NBrCl [P-1, No. 2] by HSE06+D3 (remark: without LO-TO splitting) => highest Γ-point phonon frequency 2548 cm^-1
Ca₂CuSi [Amm2, No. 38] by PET-OMAD-S (machine-learned potential) (remark: without LO-TO splitting) => highest Γ-point phonon frequency 351 cm^-1
MnNi₅P [P4/mmm, No. 123] by PBEsol (remark: without LO-TO splitting) => highest Γ-point phonon frequency 402 cm^-1
4H-elemental silver, +1.2% uniaxial strain parallel to [11-20] by LDA (remark: without LO-TO splitting) => highest Γ-point phonon frequency 211 cm^-1
Nb₂CSb [P6₃/mmc, No. 194], with the lattice vectors of Hf₂CSb by HISS (remark: without LO-TO splitting) => highest Γ-point phonon frequency 579 cm^-1
CaCuSn [P4/nmm] by r²SCAN (remark: without LO-TO splitting) => highest Γ-point phonon frequency 195 cm^-1
Sc2Rh3Ge [R-3m] by PBEsol (remark: without LO-TO splitting) => highest Γ-point phonon frequency 350 cm^-1
Ba₂LaFeO₆ [Fm-3m, No. 225] by SevenNet-0 (machine-learned potential) (remark: not the ground state; without LO-TO splitting) => highest Γ-point phonon frequency 548 cm^-1
Ag₂ScBSe₄ [I-4, No. 82] by r²SCAN (remark: without LO-TO splitting) => highest Γ-point phonon frequency 531 cm^-1
CdSiBi₂ [I-42d, No. 122], -1% uniaxial strain parallel to [100] by LDA (remark: without LO-TO splitting) => highest Γ-point phonon frequency 306 cm^-1
InGaAl₄P₂As₄ [Cm, No. 8], (100) plane strained biaxially by +3% by r²SCAN (remark: without LO-TO splitting) => highest Γ-point phonon frequency 400 cm^-1
MgAgAl₄ [C2/m, No. 12], (001) plane strained biaxially by +1.6% by PET-OMat-S (machine-learned potential) (remark: without LO-TO splitting) => highest Γ-point phonon frequency 305 cm^-1